{"formula": "bare Cu(111)", "case": "reaction [C2F3O2]* + Ru(tmm)(CO)3 → [C2F3O2]Ru(tmm)(CO)2* + CO (Ru(tmm)(CO)3 = tricarbonyl(trimethylenemethane)ruthenium) at a full inhibitor layer of CF3COOH (bound by CF3COOH → C2O2F3* + ½ H2; 6.1 per nm²), 1.48 nm² cell", "xc": "optB88-vdW//r2SCAN+rVV10", "remark": "not checked against measurements", "reaction energy to the adsorbed products, relative to the separated reactants [eV]": 1.81, "energy of the separated products relative to the separated reactants [eV]": 2.00}
{"formula": "elementary step CH3C(C)(CH2)NH2* → CH3C(C)CH2* + NH2* on the Mo/N termination of β-Mo2N(001)", "xc": "RPBE//rev-vdW-DF2", "remark": "not checked against measurements", "reaction energy at infinite separation of the adsorbed species [eV]": -0.40}